Calculated properties

DFT (r2SCAN) predicts that a Ce substitutional on Si in β-Si$_3$N$_4$ (1-in-12 replacement) has a computed max. energy gap near E$_F$ of 1.388 eV and a computed HOMO-LUMO gap of 1.388 eV. When undoped Si3N4 (amorphous) is measured, the band gap is 5.0 eV (298 K).